Calculated properties

Zr₆Co₄Si₃Ge₃ [Amm2] | DFT (PBEsol) | V/N 15.6 Å3/atom
Sc4RuCo [I422], at 2 GPa | SevenNet-l3i5 (machine-learned potential) | V/N 19.3 Å3/atom